First-principles data

Formula	System	Functional	Remark	Result
B-doped silica glass with B/Si = 4/15 (simulated as Si30B8O72)	one H2O molecule, at one cell's bottleneck, in a ring of 8 Si, 2 B and 10 O atoms, centred 2.24 Å from the nearest atom of the undisturbed glass, closest contact H to O 2.07 Å, at the transition state	r²SCAN+rVV10	the glass is a bond-switching model	q_Bader(molecule) 0.01 e; longest intramolecular bond length 0.969 Å; largest atomic displacement u_max (glass atoms only) 0.53 Å; strain energy stored in the glass 0.23 eV
amorphous phase of GeS2	one N2 molecule, transition state with closest guest–host pair N···S at 2.76 Å, in one cell's bottleneck centred 2.48 Å from the nearest atom of the glass without the guest	r²SCAN+rVV10	a learned potential made the glass; one of the path's saddles is unconfirmed, so the barrier may be too low	q_Bader(molecule) -0.05 e; internuclear distance of the molecule's bond 1.113 Å; largest atomic displacement u_max (glass atoms only) 0.49 Å; strain energy stored in the glass 0.31 eV
amorphous Zr2Al2O7	one triplet O2 molecule, at one cell's lowest site, centred 2.56 Å from the nearest atom of the undisturbed glass, closest contact O to Al 2.24 Å, at rest	r²SCAN+rVV10	a learned potential made the glass; the search can miss sites where the gas takes an electron or reacts	q_Bader(molecule) -0.23 e; spin moment on the molecule normalized to the free-molecule value 0.89; internuclear distance of the molecule's bond 1.233 Å; largest atomic displacement u_max (glass atoms only) 0.13 Å; strain energy stored in the glass 0.19 eV